Calculated properties

| crystal | symmetry | system | theory | remark | surface energy [J/m2] | experiment |
|---|---|---|---|---|---|---|
| SiC | P3m1 | (11-20) surface | r²SCAN | - | 3.11 | SiC (phase not stated): mean surface energy = 2.8 J/m² (ceramic) |
| Ga2BP3N8 | R3 | (4-3-11) surface | r²SCAN | may be polar | 2.12 | - |
| CaGeO3 perovskite | Pnma | (001) surface | r²SCAN | - | 1.33 | - |
| TaTiO3N | P2_12_12_1 | (011) surface | r²SCAN | - | 1.43 | - |
| Y5GeS4 | I4/m | (110) surface | PBEsol | - | 0.99 | - |
| Sn3AgCa3 | C2/m | (113) surface | r²SCAN | - | 0.75 | - |
| ScZr7Ru | R3 | (12-32) surface | r²SCAN | - | 1.63 | - |
| TaHfInO6 | P4_2nm | (201) surface | r²SCAN | - | 1.50 | - |